Simulation summary

formula  space group  case  theory  remark  E<sub>b</sub> of interstitial I to the vacancy (no ZPE, E<sub>b</sub> > 0 for attraction) [eV]  I–vacancy binding energy (relative to interstitial I, positive for attraction, with r2SCAN ZPE correction) [eV]
nickel monoaluminide  Pm-3m  iodine trapped by the nickel vacancy, I next to 8 Al and 6 Ni  r2SCAN+rVV10 on rescaled r2SCAN geometries  not checked against measurements; the lowest interstitial has a host atom off its site, which may take a high barrier to reach; the small cell strains the interstitial, raising its energy  4.34  4.34
titanium disilicide  Fddd  iodine trapped by the silicon vacancy, I next to 5 Ti and 9 Si  RPBE on rescaled r2SCAN geometries  not checked against measurements; the small cell strains the interstitial, raising its energy  4.52  4.52